Calculated properties

gaseous trimethyl(pyrrolidino)silane (SiMe3(NC4H8)), Si atom (bonded to N and 3 C), isolated molecule; r2SCAN ΔSCF on r2SCAN+rVV10 geometries; Si 2p3/2 ionization potential (IP, relative to vacuum, aligned to one experimental line): 105.70 eV; ΔBE(Si 2p3/2) vs. gas-phase SiH4 (reference Si bonded to 4 H): -1.40 eV; initial-state Si 2p3/2 chemical shift referenced to Si bonded to 4 H atoms in the free SiH4 molecule: -0.73 eV; core-hole screening part of the Si 2p3/2 CLS relative to Si coordinated to 4 H in an isolated SiH4 molecule: -0.67 eV
the (132) twin boundary in C54 TiSi2, with a the shortest axis and c the longest; r²SCAN (remark: not checked against measurements); grain boundary energy per unit area: 1.065 J/m2; excess volume per area, ΔV/A: 0.17 Å
wurtzite Al0.75Sc0.25N with silicon substituted on 18.8% of cation sites and a compensating cation-vacancy concentration of 6.25% of cation sites, stress-free, one quasi-random Al24Sc12Si9N48 cell, single domain; r²SCAN (remark: not checked against measurements); piezoelectric coefficient e33: 2.67 C/m2; piezoelectric coefficient e31: -0.68 C/m2; piezoelectric coefficient e15: -0.18 C/m2; e31,f: -2.11 C/m2
amorphous In-Ga-Zn oxide (In:Ga:Zn = 3:1:2), Ga atom (bonded to 4 O at 1.82 to 1.89 Å), defect-free, quenched sample 7; HSE06 on r2SCAN geometries (remark: such values missed their lab check; a learned potential made the glass); ⁷¹Ga quadrupole coupling constant (C_Q): 8.9 MHz
a-InGaZnO (In:Ga:Zn = 4:2:3), In atom (neighbours O at 2.06, 2.16, 2.20, 2.22 and 2.34 Å; nearest metal Ga at 2.97 Å; 2.31 Å from the defect) at an O vacancy (charge +1; the missing O was bonded to 2 In and 2 Zn; nearest metals In at 1.9 Å, Zn at 2.2 Å, In at 2.3 Å, Zn at 2.6 Å and In at 3.4 Å); LAK on r2SCAN geometries (remark: not checked against measurements; a learned potential made the glass; the isotropic part lacks core polarization; this form is never the stable one in HSE06); ¹¹⁵In Fermi contact hyperfine coupling: 1063 MHz; ¹¹⁵In hyperfine coupling tensor principal component (smallest in magnitude): 1014 MHz; intermediate-magnitude principal value of the ¹¹⁵In hyperfine tensor: 1016 MHz; largest-magnitude eigenvalue of the In-115 hyperfine matrix: 1159 MHz
heavily doped InGaZnO4 (R3m) in which 3.1×10²¹ silicon atoms per cm³ replace 25% of the gallium atoms, crystal with Ga and Zn in separate layers, periodic array of neutral dopants, at the undoped r2SCAN lattice, no spin-orbit coupling; TASK on r2SCAN geometries (remark: not checked against measurements; the Fermi level is uncertain); E_F − E_C: 1.803 eV
Mg-doped polar orthorhombic HfO2 (Pca2₁) with Mg on 3.12% of cation sites and charge-compensating vacancies on 1.56% of O sites, stress-free, one quasi-random Hf31MgO63 cell; LDA; ⟨ε^S⟩, static relative permittivity: 20.9; low-frequency dielectric constant along [100], the long axis, at constant strain: 18.7; static dielectric constant along b at fixed strain: 22.7; low-frequency dielectric constant along [001], the polar axis, at constant strain: 21.3
SiMe3(NEt2) adsorbed on TiN(111), with a full layer of NH in the places of the next N, coverage 1.08 per nm², intact; rev-vdW-DF2 (remark: not checked against measurements; an idealized termination); energy of adsorption, negative when adsorption is favorable: -0.62 eV
polar orthorhombic (Pca21) Hf0.5Zr0.5O2 with La on 18.8% of the cation sites and compensating vacancies on 4.69% of the O sites, stress-free, one quasi-random Hf13Zr13La6O61 cell; r2SCAN+rVV10 (remark: not checked against measurements; the polar phase is strongly distorted); ε_∞ (mean): 4.77
antiparallel bilayer of PtSe2 on GaSe with its upper layer shifted 5/12 of the cell's long diagonal from AbbA AcB stacking, sites lettered from the bottom, anions in capitals, strained to a common lattice, AbbA BaC is at 1/3; r2SCAN+rVV10 (remark: not checked against measurements); energy with respect to the AbbA BaC stacking configuration: 8.64 meV per unit cell; van der Waals gap (distance between facing atomic planes): 3.285 Å; electrostatic potential of the top vacuum region relative to the bottom one: -118.7 mV
Ru monomer on Mg(0001); r2SCAN+rVV10 (remark: the adatom is metastable, as it's lower once it enters or rearranges the surface; functionals disagree on its spin); adatom–Mg bond length (shortest) at the most stable site: 2.53 Å; Δz from the clean surface's topmost atom, at the most stable binding site: 1.53 Å; magnitude of the adatom's Hirshfeld magnetic moment (spin only) at the lowest-energy site: 1.82 Bohr magnetons
a-InGaZnO (In:Ga:Zn = 10:1:1), In atom (bonded to 5 O and 1 H; to 5 O without the defect; 1.83 Å from the defect) at interstitial H (charge -1; as H on metal; nearest metals In at 1.8 Å, In at 1.8 Å, In at 3.2 Å, In at 3.3 Å and In at 3.5 Å); r²SCAN (remark: not checked against measurements; a learned potential made the glass; usually not the lowest form at this charge; includes a lasting rearrangement of the glass; without the cell's charged background, about 0.2 eV higher per unit of positive charge; with the core hole its sign may differ); initial-state In 1s core-level binding energy shift relative to the In average in the defect-free film: -0.30 eV; defect-induced initial-state shift in the In 1s binding energy of the same atom: -0.35 eV